Formula & Symmetry & Case & Functional & Remark & Result \\
\hline
ordered Ge0.5Sn2.5N4 & #6 & ε_biax = +2% in the (001) plane & DFT (PBE) & - & E_strain 5.912 meV atom⁻¹; half-trace of the in-plane stress tensor (compression negative) 2.860 GPa \\
FeTaP2I2 & #187 & biaxially strained by +1.6% in the (0001) plane, cell otherwise fixed & PBE+D3(BJ) & doubtful & E_strain 5.098 meV atom⁻¹ \\
Ba2ZnAsBi & #46 & +2.4% [100] uniaxial strain & DFT (PBE) & - & E_strain 3.265 meV atom⁻¹; uniaxial stress (tension positive) 1.256 GPa \\
Sr2PbTi3O9 & #123 & ε_biax = +0.5% in the (001) plane & DFT (r2SCAN) & - & E_strain 0.596 meV atom⁻¹; half-trace of the in-plane stress tensor (compression negative) 1.842 GPa \\
MoSSe & - & freestanding sheet, in-plane strain: +1%, biaxial & DFT (r2SCAN) & - & E_strain 2.653 meV atom⁻¹; mean in-plane stress (σ_xx + σ_yy)/2 (negative in compression) 1.523 N/m \\
ordered In0.25Ga0.75Se & #8 & +1.5% [100] uniaxial strain & PET-OMAD-S+D3(BJ) (machine-learned potential) & - & E_strain 0.750 meV atom⁻¹; uniaxial stress (tension positive) 0.636 GPa \\
kesterite CZTS & - & [100], [001] shear strain component = +1.12% & PET-MAD-S 1.6 (machine-learned potential) & - & E_strain 0.323 meV atom⁻¹; shearing stress 0.473 GPa \\
SnMgO2 & #74 & biaxially strained by +3% in the (001) plane, cell otherwise fixed & vdW-DF-C09 & - & E_strain 19.04 meV atom⁻¹; half-trace of the in-plane stress tensor (compression negative) 5.940 GPa \\